Calculated properties

* Ca2CdI6 (C2/m), sheet, 1 layer: r²SCAN+D3(BJ) valence band maximum below the vacuum level 6.91 eV
* Nb5Mo4Ru (101) (P4/mmm), 12.5 Å film: DFT (r2SCAN) density of electronic states g(E) within roughly 0.2 eV on either side of the Fermi level 0.771 states/eV per atom
* Ga2Te3Se2 (C2/m): r²SCAN+D3(BJ) heat of formation -0.35 eV/atom
* Ta3Cu2 (I4/mmm): PET-OMAD-S (machine-learned potential) G_Hill 50.27 GPa, Hill Young's modulus EH 137.8 GPa, C11 211.9 GPa, C12 186.7 GPa, C13 127.1 GPa, C33 293.8 GPa
* RuWO5 (Amm2), (110) surface, 5.4 Å film: TM CBM depth below vacuum 5.90 eV
* Ti3Pt3Ge2Si (100) (Imm2), 8.3 Å film: hybrid DFT (HSE06) CBM depth below vacuum 4.08 eV
* Hf3Zr2Se7Te3 (P3m1): optB88-vdW density of electronic states g(E) within roughly 0.4 eV on either side of the Fermi level 0.240 states/eV per atom
* Cr3Ni5 (Cmmm), neutral Cr vacancy (next to 2 Cr and 10 Ni), 32-atom cell: DFT (r2SCAN) mean outward displacement of first-shell atoms from the defect site -0.046 Å, maximum host-atom displacement Δr_max 0.234 Å
* ordered CoGa0.5Al0.5 (110) (Fm-3m), 8.0 Å film: DFT (r2SCAN) (remark: doubtful: it includes the strain energy of another functional's geometry) E_surf 2.07 J m⁻²
* TmMnO3 (Pnma): PBEsol+DMFT (remark: 4f levels left out) calculated electronic band gap 0.00 eV
* Pd3Cu3Sn2 (Pmmm): hybrid DFT (HSE06) density of electronic states g(E) within roughly 0.4 eV on either side of the Fermi level 0.321 states/eV per atom
* TiSiGe (P2/c): DFT (PBEsol) density of electronic states g(E) within roughly 0.4 eV on either side of the Fermi level 0.371 states/eV per atom
* YPt2Cu (100) (I4/mmm), 4.1 Å film: DFT (r2SCAN) WF 3.76 eV
* TbTi2Ga4 (I4/mmm): DFT (PBEsol) lattice constant a 6.675 Å, unit-cell parameter c 5.378 Å; vs observed: a = 6.704, c = 5.478 Å (YbMo2Al4 type)
* Ba2Zn (I4/mmm): DFT (PBEsol) V/N 40.2 Å3/atom
* MoWOsTe4 (P-1): hybrid DFT (HSE06) average bond length from W to its 9 closest atoms 2.732 Å
* NbMoSn2S8 (Pmm2), Ti at the Sn position (site 2 of 2), 1 in 4: SevenNet-0 (machine-learned potential) (remark: doubtful: it includes the strain energy of another functional's geometry) ΔE_sub -3.39 eV
* CaMgLa2 (P4/mmm), (110) surface, 11.3 Å film: MVS calculated electronic band gap 0.00 eV
* ZrCuGe2 (P4/nmm): DFT-LDA density of electronic states g(E) within roughly 0.4 eV on either side of the Fermi level 0.386 states/eV per atom
* La3Y2 (R-3m), (10-11) surface, 9.3 Å film: r²SCAN+SOC E_surf 0.96 J m⁻²
* In7GaAs6Sb2 (Pm), Sn substituting for In (site 6 of 7), 1 in 14: DFT (PBEsol) calculated HOMO-LUMO energy gap ΔEHL 0.000 eV
* Mg2Cd3S5 (Imm2), neutral S vacancy (next to 3 Cd and 1 Mg), 30-atom cell, from the pure elements: r²SCAN+D3(BJ) defect formation energy 3.35 eV
* KCrSeTe (11-20) (R3m), 3.9 Å film: PBEsol+DMFT largest screened d-shell local moment in the paramagnetic phase 3.322 μB, largest unscreened (instantaneous) d-shell local moment 3.561 μB
* stannite Cu2ZnSiTe4, B at the Si position, 1 in 4: hybrid DFT (HSE06) calculated largest spacing between adjacent energy levels near the Fermi level 0.949 eV, calculated HOMO-LUMO energy gap ΔEHL 0.000 eV; vs observed: undoped Cu2ZnSiTe4 (stannite, I-42m): band gap 1.47 eV (300 K, direct)
* ordered Ta2W0.5Mo0.5 (P4/mmm): DFT (PBEsol) heat of formation -0.11 eV/atom
* hcp Au (P63/mmc), (11-20) surface, 7.1 Å film: DFT (r2SCAN) calculated electronic band gap 0.00 eV; vs observed: bulk Au (Fm-3m): band gap 0 eV (a metal, no gap)
* TiHg (101) (P4/mmm), 14.4 Å film: vdW-DF-cx (remark: doubtful: it includes the strain energy of another functional's geometry) E_surf 1.93 J m⁻²
* ordered Hf0.5Zr0.5Ag, (110)-oriented slab, about 7 Å thick: DFT (PBEsol) density of electronic states g(E) within roughly 0.2 eV on either side of the Fermi level 0.868 states/eV per atom
* SnZnGe2O6 (010) (C2/c), 10.2 Å film: hybrid DFT (HSE06) calculated minimum direct energy gap 3.303 eV
* Ti3Cu2O (P4_132): AM05 density of electronic states g(E) within roughly 0.4 eV on either side of the Fermi level 0.952 states/eV per atom
* CsBH4 (F-43m), (110) surface, 12.8 Å film: HISS valence band maximum below the vacuum level 7.59 eV
* Ba2CuO3 (Immm), N at the O position (next to 1 Cu), 6.67% N: hybrid DFT (HSE06) density of electronic states g(E) within roughly 0.4 eV on either side of the Fermi level 0.068 states/eV per atom